We ran r2SCAN with semicore states on an O atom (bonded to 1 In and 2 Ga at 1.81 to 2.38 Å) in amorphous InGaZnO4 (a-InGaZnO4) (no defects, quench #2) (remark: such values missed their lab check; a learned potential made the glass) and found that its oxygen-17 quadrupolar coupling C_Q is 5.21 MHz.